h-boron nitride, vacancy–C complex (VN–CB), at the measured lattice, charge +1, spin 1/2, about C2v symmetry, nucleus: B with 3 N at 1.42 to 1.44 Å, 4.59 Å from the atom with the most spin
functional: r2SCAN on HSE06 geometries
boron-11 quadrupole coupling constant (QCC): 3.93 MHz
Voronoi atomic spin population ρ: 0.001 electrons